Calculated properties

## cyclo[CH(O)CHCHCHCHCH](ads) + O(ads) → cyclo[CCHCH(O)CHCHCH](ads) + OH(ads) on Ir(211)
harmonic transition-state theory on RPBE//rev-vdW-DF2 results
log₁₀(k$_{1}$/s⁻¹), forward step, per site with θ = 1 for each adsorbed reactant, T = 200 °C: -5.2
log₁₀(k$_{1}$/s⁻¹), forward step, per site with θ = 1 for each adsorbed reactant, T = 300 °C: -2.1
log₁₀(k$_{1}$/s⁻¹), forward step, per site with θ = 1 for each adsorbed reactant, T = 400 °C: 0.1
log10 of the reverse rate constant in s⁻¹ at 300 °C, per site at unit coverages: 3.2

## reaction dmpd* + O* → CH3C(CH)CHC(CH2)CH3* + OH* on Ru(10-15), dmpd: 2,4-dimethylpentadienyl
harmonic transition-state theory on RPBE//rev-vdW-DF2 results
log₁₀(k$_{1}$/s⁻¹), forward step, per site with θ = 1 for each adsorbed reactant, T = 200 °C: -5.1
log₁₀(k$_{1}$/s⁻¹), forward step, per site with θ = 1 for each adsorbed reactant, T = 300 °C: -1.9
log₁₀(k$_{1}$/s⁻¹), forward step, per site with θ = 1 for each adsorbed reactant, T = 400 °C: 0.4
log10 of the reverse rate constant in s⁻¹ at 300 °C, per site at unit coverages: 5.2